| Formula | Symmetry | System | Functional | Remark | Result |
|---|---|---|---|---|---|
| rhombohedral Hg₆ZnS₂Se₅ | R3m | [0001]–[11̄00] shear strain: +2.25% | GGA-PBEsol | - | energy relative to the unstrained cell 0.584 meV/atom; shear stress 0.309 GPa |
| RbBaCO3F | P-6m2 | - | r2SCAN meta-GGA | - | electron effective mass 0.58 electron masses |
| tetragonal YRu₂GeSi | I4mm | +1% (001) biaxial strain | r2SCAN+SOC | - | volume 17.3 Å³ per atom |
| HgPbSe | P3m1 | - | optPBE-vdW | doubtful: it relaxed to a cell whose proportions differ from the given one's by over 8% | volume 33.3 Å³ per atom |
| orthorhombic Ni₄CuAgAl₂ | Cmmm | - | GGA-PBEsol | - | volume 11.9 Å³ per atom |
| Ca2SeH2 | I4/mmm | - | MACE-MPA-0 (machine-learned potential) | - | shear modulus (Hill average) 33.14 GPa; Young's modulus (Hill average) 81.90 GPa; elastic constant C11 124.0 GPa; elastic constant C12 12.81 GPa; elastic constant C13 21.19 GPa; elastic constant C33 106.9 GPa |
| tetragonal MgCdSi₂P₄ | I4̄ | - | HSEsol | - | calculated band gap 2.00 eV |
| rhombohedral CaTlSeCl | R3m | keeping the CaTlSeBr lattice | HISS | - | calculated band gap 3.37 eV |
| tetragonal Co₂CuAl | I4/mmm | - | GGA-PBEsol | - | formation energy -0.13 eV per atom |
| tetragonal FeCo₄ | I4/m | - | r2SCAN meta-GGA | without LO-TO splitting | highest zone-center phonon 281 cm⁻¹ |
| tetragonal MgScPt | I4mm | - | optPBE-vdW | - | resistivity times mean free path, ρλ (mean over directions) 19.73 10⁻¹⁶ Ω m²; resistivity times mean free path, ρλ (in the basal plane) 16.61 10⁻¹⁶ Ω m²; resistivity times mean free path, ρλ (along c) 31.61 10⁻¹⁶ Ω m²; Poisson's ratio (Hill average) 0.316; longitudinal speed of sound in a polycrystal 4.067 km/s; transverse speed of sound in a polycrystal 2.111 km/s |
| tetragonal YZnPO | P4/nmm | - | PBEsol on HSE06 bands with spin–orbit coupling | - | hole mobility at 300 K (mean over directions) 32.39 cm²/(V s); hole mobility at 300 K (in the basal plane) 42.32 cm²/(V s); hole mobility at 300 K (along c) 12.52 cm²/(V s) |
| rhombohedral NiAuAg₂ | R3m | - | PET-OMat-S (machine-learned potential) | - | volume 16.1 Å³ per atom |
| monoclinic Ba₄RhAsBrCl | P2/m | uniaxial strain ∥ [010]: -1% | GGA-PBEsol | doubtful | mean electronic relative permittivity 7.428; long-wavelength refractive index (mean over directions) 2.725 |
| ZrTe2S6 | C2/m | -3% biaxial strain in the (001) plane | TM | - | calculated band gap 0.79 eV |
| beta-strontium carbodiimide | R3̄m | at p = 6 GPa | GGA-PBEsol | - | hole mass (harmonic mean over directions) 0.787 m_e |